DFT results

When an Y2Pt3Cu(21-31) slab (#166) is calculated with r²SCAN, the E_surf is 1.57 J m-2.
We ran HSE06 on InSbS4 (P2/m) and found that its calculated smallest direct gap is 1.48 eV.
When sulvanite-type Cu3VTe4 (#215) is calculated with an optimally tuned hybrid (PBE-based, with a spin-orbit correction), the calculated optimally tuned hybrid-functional separation between the lowest direct gap and the fundamental gap is 0.31 eV.
We ran the study of a defect (r2SCAN, against HSE06's band edges) on Sn-site Zn in BeSnAsP (#9) and found that its defect formation energy at mid-gap under the most favorable growth conditions is 0.73 eV.
We ran r²SCAN on Y3RuCu2 (#123) and found that its shear modulus is 41 GPa and its tensile modulus is 106 GPa.
We ran r²SCAN on a Sc2VIr5B2(100) slab (#127) and found that its E_surf is 2.58 J m-2.
When a Ta2MnOs(331) slab (#225) is calculated with r²SCAN, the work function φ is 4.21 eV.
When a Gd2HgO4(100) slab (#12) is calculated with r2SCAN+rVV10, the χ (semilocal DFT) is 3.77 eV and the IE (semilocal DFT) is 6.44 eV.
When the (001) surface of YRhCd2 (Cmcm) is calculated with r²SCAN, the E_surf is 0.98 J m-2.
When Ba2Ag2HfSe5 (#12) is calculated with HSE06, the lowest antisite pair formation energy is 0.94 eV.
We ran r²SCAN on a Sc5Si2Bi2(100) slab (#64) and found that its E_surf is 0.59 J m-2.
When NaCl-type TlI is calculated with HSE06, the calculated smallest direct gap is 2.61 eV and the calculated band gap in the presence of spin-orbit coupling is 2.24 eV. Measurements on TlI (Cmcm) find a band gap of 2.79 eV and a band gap of 2.8 eV.